WRuCu (I4mm) by hybrid DFT (HSE06) => calculated band gap 0.0 eV
CoGe2 (Cmce) by hybrid DFT (HSE06) => calculated band gap 0.0 eV [measured: CoGe2 (phase not stated): band gap = 0 eV (metallic, no gap)]
MnRh2WO8 (Cmmm), (100) in-plane biaxial strain of -3.6% by hybrid DFT (HSE06) => calculated band gap 0.0 eV
Sb4Te4Se3S (P1), uniaxial strain ε = -2% along [010] by hybrid DFT (HSE06) => calculated band gap 0.0 eV